Simulation summary

- MgF2 [Imma]: PBEsol energy relative to the Pa-3 phase 74.08 meV atom⁻¹
- rock-salt AlAs [Fm-3m]: LDA (remark: doubtful: it includes the strain energy of another functional's geometry) energy relative to the Pa-3 phase 84.50 meV atom⁻¹
- fluorite-type RuO2: WC (remark: doubtful: it includes the strain energy of another functional's geometry) energy relative to the Pa-3 phase 121.4 meV atom⁻¹
- CuBr [P63/mmc]: WC (remark: doubtful: it includes the strain energy of another functional's geometry) energy relative to the Pa-3 phase 15.90 meV atom⁻¹
- PtBi2 [P31m]: PBEsol (remark: doubtful: it includes the strain energy of another functional's geometry) energy relative to the Pa-3 phase 12.37 meV atom⁻¹